LaScZr2P4 (P2/m) (1 + 1 superlattice) was studied in PET-OMat-S (machine-learned potential), where its ΔH_f equals -1.4 eV atom⁻¹.
Within rigid-ion Morse (force field), monoclinic ordered MgSn₀.₅Ge₀.₅O₃ (No. 12) (1 + 1 superlattice) is found to have a maximum zone-centre phonon frequency ω_max of the modelled cell of 828.0 cm⁻¹.
tetragonal TiW₂N (No. 129) was studied in TPSS, where its D(E) averaged from about 0.4 eV below to about 0.4 eV above E_F equals 0.590 states/eV per atom.
tetragonal Pt₄CoNi (No. 129) (2 + 2 superlattice) was studied in LDA, where its K_0 equals 278 GPa.
Within LDA, trigonal Ag₄Au₂InSn (No. 156) (2 + 2 superlattice) is found to have a mean atomic volume of 18 Å³/atom.
orthorhombic Co₈NiPd (No. 47) (1 + 1 superlattice) was studied in EAM (force field), where its mean atomic volume equals 12 Å³/atom.
cubic antiperovskite Sr3SiO (Pm-3m) was studied in r2SCAN, where its ΔH_f equals -1.5 eV atom⁻¹.
Within HSE06, hexagonal SnPbTe₂ (No. 187) (4 + 4 superlattice) is found to have a theoretical bandgap of 0.0 eV.
Within PBEsol, chalcopyrite cadmium silicon arsenide is found to have a CBM effective mass of 0.05 m_0.
monoclinic Nb₂IrPtSi₂ (No. 14) (2 + 2 superlattice) was studied in PBEsol, where its ΔH_f equals -0.9 eV atom⁻¹.
Within PET-OMat-S (machine-learned potential), orthorhombic Ta₄CoNi (No. 67) (1 + 1 superlattice) is found to have a G_H of 68.00 GPa, an E_VRH of 184.0 GPa, a polycrystalline Poisson's ratio ν (Hill average) of 0.353, a longitudinal sound velocity v_l (polycrystalline) of 4.471 km s⁻¹, a v_t (polycrystal) of 2.133 km s⁻¹ and a Debye temperature Θ_D from the average sound velocity of 286.0 K.
Within r2SCAN, tetragonal ordered MgS₀.₅Se₀.₂₅Te₀.₂₅ (No. 115) is found to have a mean atomic volume of 26 Å³/atom.
Within EV93, Cd2HgSe2Te (Imm2) is found to have a reciprocal of the direction-averaged inverse hole effective mass of 0.161 m_0.
Within PBEsol, tetragonal barium peroxide (remark: doubtful: it relaxed to a cell whose proportions differ from the given one's by over 8%) is found to have a CBM effective mass of 0.56 m_0.
Within r2SCAN, HfTiAs (I4/mmm) (1 + 1 superlattice) is found to have a mean atomic volume of 18 Å³/atom.
rhombohedral ordered LuSb₀.₅As₀.₅ (No. 166) was studied in r2SCAN, where its ΔH_f equals -1.4 eV atom⁻¹.